First-principles data

compound, space group, theory, result
Hf2IrCu, Fm-3m, r2SCAN, volume per atom 17.1 Å³/atom
Cs5ZrTiF13, No. 156, HSE06, calculated energy band gap 4.71 eV
SrLa5Ni2N6, No. 129, r2SCAN, volume per atom 17.7 Å³/atom
Ge3MoO6, No. 2, r2SCAN+U, theoretical density 4.48 g cm⁻³; E_compound − E_competing phases 70 meV per atom